Simulation summary

Q: What does AFQMC on the volume (with the RPA's size correction) give for ScIn(BO<sub>3</sub>)<sub>2</sub> [R-3]?
A: The AFQMC bulk modulus is 177.7 GPa, the volume from auxiliary-field quantum Monte Carlo is 10.16 A^3/atom and the auxiliary-field quantum Monte Carlo correction to the volume is -0.9 %.

Q: What does r2SCAN+DMFT at 600 K give for Ti<sub>3</sub>MoN<sub>4</sub> [Pm-3m]?
A: The proportion of states on the magnetic ions at the poorer edge of the DMFT band gap, defined as 0 if the gap is absent or set by a broad band is 0.00 %.

Task: estimate the r2SCAN+U result for Ba<sub>3</sub>VO<sub>5</sub> [I4/mcm].
Answer: modulus of rigidity (G) 35 GPa and Young modulus 92 GPa

Task: estimate the r2SCAN+U result for In<sub>3</sub>CrF<sub>6</sub> [Pnnm].
Answer: calculated direct gap E<sub>g</sub>^dir 1.83 eV

Task: estimate the PBEsol result for a B2 ScAl(1 0 0) slab.
Answer: surface energy per unit area 1.65 J m-2

Q: What does r2SCAN give for the (010) surface of Hf3Se [Cmcm]?
A: The work function is 3.88 eV.

Q: What does r2SCAN give for a Mg<sub>2</sub>Rh<sub>3</sub>Si(10-11) slab [R-3m]?
A: The work function is 3.45 eV.

Task: estimate the r2SCAN result for LuY(PO4)2 [I-4m2].
Answer: modulus of rigidity (G) 70.2 GPa and Young modulus 183 GPa

Q: What does the RPA on a reaction (on r2SCAN's orbitals, with some energies from r2SCAN) give for VMn<sub>3</sub>P<sub>4</sub> [Pm] (remark: from its rivals)?
A: The average potential for lithium uptake down to 0.05 V in the random phase approximation is 0.69 V.

Q: What does r2SCAN give for half-Heusler YPdSb [F-43m]?
A: The compression modulus is 96 GPa.

Q: What does r2SCAN give for Li<sub>2</sub>NbH<sub>6</sub> [P-62m] (remark: the crystal is unstable)?
A: The H<sub>2</sub> release energy is -0.11 eV per molecule.

Task: estimate the r2SCAN result for Mn2In2O7 [Fd-3m].
Answer: mean atomic volume 10.4 A^3/atom

Task: estimate the r2SCAN+U result for murdochite-type Ni<sub>6</sub>MnO<sub>8</sub> [Fm-3m].
Answer: calculated density 6.14 g cm⁻³ and energy relative to the most stable decomposition products 1 meV per atom

Task: estimate the HSE06 result for Ag<sub>2</sub>CdSiSe<sub>3</sub>S [Cm].
Answer: calculated energy band gap 1.47 eV

Task: estimate the r2SCAN+U result for CoTe<sub>2</sub>O<sub>5</sub> [Pnma].
Answer: modulus of rigidity (G) 24 GPa and Young modulus 62 GPa

Q: What does r2SCAN give for Y<sub>5</sub>Ir<sub>3</sub> [P6<sub>3</sub>/mcm]?
A: The compression modulus is 88 GPa.

Task: estimate the r2SCAN result for Zr8Co2N [C2/m] (temperature: 300) (remark: without scattering by electrons; metallic, and in good metals electrons carry most of the heat; the lattice part leaves out scattering by electrons, so may be too high).
Answer: maximum directional lattice thermal conductivity at 300 K from the Boltzmann transport equation with r2SCAN 7.92 W m⁻¹ K⁻¹, isotope-pure κ<sub>ph</sub> at T = 300 K, averaged over directions (BTE, r2SCAN) 6.00 W m⁻¹ K⁻¹, r2SCAN phonon thermal conductivity in the a direction at 300 K from Boltzmann transport theory 4.73 W m⁻¹ K⁻¹, r2SCAN lattice thermal conductivity κ<sub>L</sub> in the b direction at 300 K from the phonon Boltzmann equation 7.92 W m⁻¹ K⁻¹ and c-axis lattice thermal conductivity at 300 K from the Boltzmann transport equation with r2SCAN 4.63 W m⁻¹ K⁻¹

Task: estimate the r2SCAN result for W<sub>2</sub>B [I4/mcm].
Answer: compression modulus 348 GPa

Q: What does r2SCAN give for a TiTa<sub>2</sub>Fe<sub>8</sub>Al(10-11) slab [P3m1]?
A: The surface energy per unit area is 2.65 J m-2.

Q: What does r2SCAN give for BaSr<sub>2</sub>(PO<sub>4</sub>)<sub>2</sub> [R-3m]?
A: The heat of formation is -3.15 eV per atom.

Q: What does HSEsol give for Cu<sub>2</sub>ZnSnTeSe<sub>3</sub> [Cm] (remark: the crystal is unstable)?
A: The reaction energy for release of solid selenium is 0.316 eV per Se atom.

Q: What does HSE06 give for NaBa<sub>2</sub>IO<sub>6</sub> [Fm-3m]?
A: The calculated energy band gap is 4.39 eV.

Q: What does G₀W₀@r2SCAN give for bixbyite-type Tm<sub>2</sub>S<sub>3</sub> (remark: 4f levels left out)?
A: The lowest direct r2SCAN+G0W0 bandgap is 3.87 eV and the G₀W₀/r²SCAN gap difference E<sub>g</sub>(direct) − E<sub>g</sub>(fundamental) is 0.00 eV.

Q: What does HSE06 fit to orders, Monte Carlo give for SrAg<sub>2</sub>MnV<sub>2</sub>O<sub>8</sub> [C2/c] (transition: Curie)?
A: The Curie temperature from HSE06 energy mapping is 1 K.

Q: What does r2SCAN give for HgBeSe<sub>2</sub> [I-42d]?
A: The heat of formation is -0.57 eV per atom.

Task: estimate the r2SCAN+rVV10 result for K<sub>4</sub>P<sub>2</sub>O<sub>6</sub>·4H<sub>2</sub>O [Cc].
Answer: modulus of rigidity (G) 14 GPa and Young modulus 38 GPa

Q: What does r2SCAN give for SrCaMgSi<sub>2</sub>O<sub>7</sub> [P2<sub>1</sub>]?
A: The modulus of rigidity (G) is 45 GPa and the Young modulus is 116 GPa.

Q: What does r2SCAN+rVV10 give for anti-K2NiF4-type Ca<sub>4</sub>P<sub>2</sub>O?
A: The calculated density is 2.64 g cm⁻³, the energy relative to the most stable decomposition products is -42 meV per atom and the cohesive energy is 4.62 eV per atom.

Task: estimate the r2SCAN result for Ta3GaN [Cmcm].
Answer: compression modulus 247 GPa

Task: estimate the phonons alone in PBEsol, at 300 K result for Ti<sub>6</sub>GaSb [Pm-3].
Answer: electron mean free path at 300 K 1.1 nm

Task: estimate the r2SCAN result for euclase (BeAlSiO<sub>4</sub>(OH)).
Answer: heat of formation -2.79 eV per atom
As measured, it has a formation enthalpy of -2533 kJ/mol, or -2.9169 eV/atom (euclase, 298 K).

Task: estimate the r2SCAN result for a CoGeO<sub>3</sub>(2 2 -1) slab [C2/c].
Answer: surface energy per unit area 1.03 J m-2